DFT results

Compound  Functional  Al-F bond length within the adsorbate [Å]  Al-H bond length within the adsorbate [Å]
adsorbed AlH(CH<sub>3</sub>)<sub>2</sub>F on Al-terminated RuAl(100)  rev-vdW-DF2  1.96  1.83